DFT results

compound & symmetry & system & theory & remark & result \\
\hline
Ga$_4$V$_2$Hf(110) surface & I4/mmm, #139 & - & DFT-r2SCAN & - & γ$_{surf}$ 1.84 J/m² \\
Y2(AsO4)(PO4) & I-4m2 & - & DD-r2SCANH with spin-orbit coupling & - & computed bandgap energy 8.33 eV \\
ordered Hf$_{0.25}$Ti$_{0.75}$C & Pm-3m, #221 & - & DFT-r2SCAN & - & rigidity modulus 190 GPa; Young's modulus 456 GPa \\
SnSe$_2$ (stannic selenide) & Fdd2, #43 & (110) surface plane & DFT-r2SCAN & on (110), next to Se & H$_2$ dissociation barrier starting from the gas-phase molecule at the r2SCAN level 0.98 eV; energy of the H$_2$ dissociation transition state with the r2SCAN functional 0.98 eV; r2SCAN dissociative adsorption energy of H$_2$ (adjacent fragments) -0.01 eV \\
ReUB$_4$ & P-6, #174 & - & DFT-r2SCAN & - & average volume per atom 10.4 Å3/atom \\
Au$_2$Re$_2$TaTi$_2$ & I4/mmm, #139 & - & DFT-r2SCAN & - & net magnetic moment μ 0.00 μB/atom \\
BiNd$_6$LaO$_{12}$ & R-3, #148 & - & r2SCAN+rVV10 & - & rigidity modulus 47 GPa; Young's modulus 126 GPa \\
Al$_3$Y$_4$Sr$_4$Ba$_4$SiO$_{17}$N$_2$F & P1, #1 & - & DFT-r2SCAN & - & K$_0$ 113 GPa \\
Zn$_4$Cu$_5$Si & I4/mmm, #139 & - & DFT-r2SCAN & - & rigidity modulus 33 GPa; Young's modulus 91 GPa \\
WRuTi$_7$Hf$_{15}$O$_{48}$ & Cmm2, #35 & - & r2SCANh & - & computed band gap in the presence of spin-orbit coupling 1.46 eV; density 7.98 g/cm^3; E$_{hull}$ (compound itself excluded from the hull) 64 meV per atom \\
Au$_2$Sr$_3$ & R-3, #148 & - & r2SCAN+rVV10 & - & rigidity modulus 12 GPa; Young's modulus 33 GPa \\
Cs3Ga13As10 & R-3 & - & r2SCAN+rVV10 & - & mean surface energy of the equilibrium morphology 0.68 J/m²; area fraction of the dominant facet family in the Wulff shape 20 %; Wulff shape flatness 1.07; ΔE$_f$ (5 nm particle) -0.291 eV per atom \\
CdCu$_2$O$_4$ & Fddd, #70 & - & DFT-r2SCAN & - & average volume per atom 11.9 Å3/atom \\
LaCaSi$_2$Te$_6$ & R3, #146 & - & r2SCAN+rVV10 & - & average volume per atom 33.9 Å3/atom \\
BiBa$_3$O$_5$ & P-1, #2 & - & DFT-HSE06 & - & computed bandgap energy 1.52 eV \\
NbZr$_2$C$_3$ & P6$_3$/mmc, #194 & - & DFT-r2SCAN & - & formation energy -0.86 eV per atom \\
W$_{12}$RuMg$_{11}$O$_{48}$ & P2, #3 & - & r2SCANh & - & computed bandgap energy 1.96 eV \\
InBiBa$_2$O$_6$ & Fm-3m, #225 & - & DFT-r2SCAN & - & formation energy -2.14 eV per atom \\
Al$_2$MgGe$_2$ & P-3m1, #164 & - & DFT-r2SCAN & - & net magnetic moment μ 0.00 μB/atom \\
GaFeRh$_2$(211) surface & Fm-3m, #225 & - & DFT-r2SCAN & - & γ$_{surf}$ 2.09 J/m² \\
Hf$_3$O$_8$Te & P-3, #147 & - & DFT-r2SCAN & - & formation energy -3.09 eV per atom \\
ordered Rb$_{0.5}$Na$_{0.5}$H$_3$N$_4$O$_{12}$ & R3, #146 & - & r2SCAN+D3 & - & net magnetic moment μ 0.00 μB/atom \\
Fe$_{42}$WGe$_{13}$As$_2$(001) surface & I4mm, #107 & slab: large & learned potential, on a structure that it relaxed and DFT didn't & - & E$_{ads}$(H) from an ML potential on its own relaxed geometry without DFT relaxation -0.09 eV; E$_{ads}$(S) from an ML potential on its own relaxed geometry without DFT relaxation -0.11 eV; E$_{ads}$(H) − E$_{ads}$(S) from an MLIP (MLIP-relaxed structure, no DFT relaxation) 0.02 eV \\
Mg2Ti3O2N3 & I4/mmm & - & DFT-r2SCAN & - & K$_0$ 230 GPa \\
NbHf$_3$C$_4$ & R-3m, #166 & - & DFT-r2SCAN & - & rigidity modulus 206 GPa; Young's modulus 489 GPa \\
Be4TeO7 & P63mc & (21-30) surface & DFT-r2SCAN & - & ionization potential 7.24 eV \\
Al$_3$MoVSi & Pc, #7 & - & DFT-PBEsol & - & rigidity modulus 58 GPa; Young's modulus 154 GPa \\
V2Bi & I4/mmm & - & DFT-r2SCAN & - & maximum local magnetic moment 1.58 μB; saturation magnetization 0.00 T; magnitude of the spin polarization at the Fermi level 0.00 % \\
Ti$_2$MnLaO$_6$ & Pmc2$_1$, #26 & neutral oxygen vacancy ($\mathrm{V_{O}}$) & DFT-r2SCAN & - & M$_{tot}$(with vacancy) − M$_{tot}$(pristine) 0.00 μB \\
In$_5$Pt$_3$ & C2/m, #12 & - & DFT-r2SCAN & - & density 11.58 g/cm^3; E$_{hull}$ (compound itself excluded from the hull) 34 meV per atom; cohesive energy 4.21 eV per atom; total DOS at the Fermi energy 0.31 per eV per atom \\
Ir$_3$Si(112) surface & I4/mcm, #140 & - & DFT-r2SCAN & - & E$_{vac}$ − E$_F$ 5.10 eV \\
NiPrB & P4/nmm, #129 & - & MS2 & - & formation energy -0.28 eV per atom \\